When MoCo5 (P-62m) is calculated with r2SCAN meta-GGA (remark: doubtful), the density of states within about 0.2 eV of the Fermi level is 0.982 states/eV per atom, the spin polarisation near the Fermi level is -38.45 % and the largest spin moment on one atom is 1.602 μB.
When SrI2 (P-62m) (on the lattice of BaI2) is calculated with mBEEF, the theoretical smallest direct gap is 4.010 eV.
We ran GGA-PBEsol on GaInSb₂ (P3m1) and found that its elastic constant C44 is 19.98 GPa, its Poisson's ratio (Hill average) is 0.284, its Vickers hardness (empirical estimate) is 3.523 GPa, its longitudinal speed of sound in a polycrystal is 3.708 km/s, its transverse speed of sound in a polycrystal is 2.038 km/s and its elastic Debye temperature is 213.8 K.
We ran GGA-PBEsol on HfRuSi₂Ti (I4̄m2) and found that its elastic constant C33 is 309.0 GPa, its elastic constant C44 is 68.83 GPa, its Poisson's ratio (Hill average) is 0.355, its longitudinal speed of sound in a polycrystal is 5.585 km/s, its transverse speed of sound in a polycrystal is 2.647 km/s and its elastic Debye temperature is 355.6 K.
When Pb₂SSe₂Sn (P3̄m1) (+2% biaxial strain in the (10-10) plane) is calculated with HISS, the volume is 28.1 Å³ per atom.
We ran SevenNet-l3i5 (machine-learned potential) on Ag₂CsO₈P₂Sc (P3̄m1) and found that its lowest optical phonon at the zone centre (negative if imaginary) is -151.1 cm⁻¹.
When Pt₄S₅Se₃ (P3m1) is calculated with DFT-LDA (remark: doubtful: it includes the strain energy of another functional's geometry), the formation energy is -0.47 eV per atom.
When BaO₈SrY₄ (F4̄3m) is calculated with WC, the hole mass (harmonic mean over directions) is 1.536 m_e and the highest zone-centre vibration of the computed cell is 561.9 cm⁻¹.
We ran HSE06 hybrid DFT on LiCaTeI (R3m) and found that its theoretical band gap is 3.82 eV.
When Cu₃Ti (Fm3̄m) is calculated with r2SCAN meta-GGA, the formation energy is -0.07 eV per atom.
When Mg4Cd2Te5Se (P1) is calculated with r2SCAN meta-GGA, the density is 4.356 g/cm³, the mean distance to the nearest neighbour is 2.718 Å, the lattice constant a is 7.851 Å, the lattice constant b is 7.854 Å, the lattice constant c is 7.863 Å and the mean distance from Te to its 4 nearest neighbours is 2.806 Å.
We ran GGA-PBEsol on NiPbF6 (R-3) and found that its formation energy is -1.82 eV per atom.